{"compound": "Y2Co4In3", "space_group": "P-3m1", "method": "PBEsol+SOC", "density of states within about 0.2 eV of the Fermi level [states/eV per atom]": 0.442, "largest spin moment on one atom [μB]": 1.063, "largest orbital moment on one atom, in size [μB]": 0.063}
{"compound": "ZrMoWN3", "space_group": "Imm2", "method": "AM05", "density of states within about 0.2 eV of the Fermi level [states/eV per atom]": 0.494}
{"compound": "Ti3V2", "space_group": "R-3m", "method": "r2SCAN meta-GGA", "density of states within about 0.2 eV of the Fermi level [states/eV per atom]": 1.518}
{"compound": "Ge2Ga2S5", "space_group": "P-3m1", "system": "-3.6% biaxial strain in the (0001) plane", "method": "DFT-LDA", "density of states within about 0.2 eV of the Fermi level [states/eV per atom]": 0.178, "energy relative to the unstrained cell [meV/atom]": 24.48, "mean in-plane stress, positive in tension [GPa]": -5.861}